DFT results

| formula | symmetry | case | theory | remark | surface energy [J m-2] |
|---|---|---|---|---|---|
| SrGeSe2 (100) surface | P21/c | - | r2SCAN+rVV10 | - | 0.5 |
| ZrHf3N (31-1) surface | Cm | - | r2SCAN meta-GGA | - | 2.0 |
| GaCu4Ce (041) surface | Cmmm | - | r2SCAN meta-GGA | - | 1.4 |
| Ag3SbO4 (110) surface | P-43n | - | r2SCAN meta-GGA | - | 0.4 |
| GaAl3N4 | Pm | (013) surface | r2SCAN meta-GGA | - | 2.4 |
| Nb5B6 | Cmmm | (131) surface | r2SCAN meta-GGA | - | 2.9 |
| BeK4As2 (10-11) surface | R-3m | - | r2SCAN+rVV10 | - | 0.3 |
| Ga5Sc3O12 (110) surface | Ia-3d | - | r2SCAN meta-GGA | - | 1.9 |
| A15 BiNb3 (100) surface | - | - | r2SCAN meta-GGA | - | 1.9 |
| SnBeCu2Te4 (111) surface | I-42m | - | r2SCAN meta-GGA | - | 0.4 |
| Cs3Se2H (001) surface | P21/c | - | r2SCAN+rVV10 | - | 0.3 |
| Ag4Pd3La2 (001) surface | Cmcm | - | r2SCAN meta-GGA | - | 1.0 |
| Cu4BaS4 (11-21) surface | P-3m1 | - | r2SCAN meta-GGA | - | 0.1 |
| magnesium hafnate (11-20) surface | R3c | - | r2SCAN+rVV10 | - | 2.0 |
| Ni3Hf2Si (10-11) surface | R-3m | non-spin-polarized | r2SCAN meta-GGA | - | 2.2 |
| SnSi7 (311) surface | P-43m | - | r2SCAN meta-GGA | may be polar | 1.2 |
| Ag2BaGeTe4 (100) surface | I-42m | - | r2SCAN meta-GGA | - | 0.2 |
| CrB-type niobium monoboride (010) surface | Cmcm | - | r2SCAN meta-GGA | - | 3.5 |
| Ir3ScB2 (11-21) surface | P6/mmm | - | r2SCAN meta-GGA | - | 2.0 |
| GaMgAg2F7 weberite (011) surface | - | - | r2SCAN meta-GGA | may be polar | 0.7 |
| SnGaInO5 (20-3) surface | P2/m | - | r2SCAN meta-GGA | may be polar | 1.1 |
| Mo2ZnO4 (010) surface | Ima2 | - | r2SCAN meta-GGA | - | 1.3 |
| Sb3AsTe6 (10-17) surface | R3m | - | r2SCAN meta-GGA | - | 0.2 |
| AlAg3 (001) surface | Pmmn | - | r2SCAN meta-GGA | - | 0.9 |
| Sr3Ga2O6 | R-3 | (10-11) surface | r2SCAN+rVV10 | perhaps lowered by a distortion | 1.1 |
| GaMgAgTe3 (103) surface | I-42d | - | r2SCAN+rVV10 | - | 0.5 |
| monoclinic lithium boronitride (10-4) surface | - | - | r2SCAN meta-GGA | - | 0.8 |
| PdHf3N (011) surface | Cmcm | - | r2SCAN meta-GGA | - | 2.1 |
| Fe11Ti5O24 | P1 | (010) surface | r2SCAN meta-GGA | - | 1.2 |
| Zr3Ca2O8 (100) surface | C2/m | - | r2SCAN meta-GGA | - | 0.8 |
| WIn3Bi12O28 (11-1) surface | P1 | - | r2SCAN meta-GGA | - | 0.5 |
| AlGa7Cu8O16 (120) surface | P1 | - | r2SCAN meta-GGA | - | 1.1 |